Simulation summary

## C₁₃H₂₀O₂ in Cc
hybrid DFT (HSE06) results
calculated Eg^dir: 5.75 eV
bandgap calculated with spin–orbit coupling (SOC): 5.75 eV

## KNa₂P₃O₉ in P1̄
DFT (r2SCAN) results
CBM effective mass: 0.53 m0

## Cs2CaBr3Cl in Immm
r2SCAN+rVV10 results
electron mass parallel to the b-axis: 0.38 m0
electron effective mass along a: 0.39 m0
electron mass parallel to the c-axis: 0.42 m0

## YSc₃Al₈ in P3m1
DFT (r2SCAN) results
imaginary part of the interband dielectric function at 0.5 eV: 71
imaginary part of the interband dielectric function at 0.75 eV: 39
imaginary part of the interband dielectric function at 1 eV: 38
imaginary part of the interband dielectric function at 1.25 eV: 24
imaginary part of the interband dielectric function at 1.5 eV: 23
imaginary part of the interband dielectric function at 2 eV: 27